First-principles data

| formula | space group | functional | theoretical lowest direct bandgap [eV] |
|---|---|---|---|
| cubic perovskite CsCdF3 | #221 | GGA-PBEsol | 4.423 |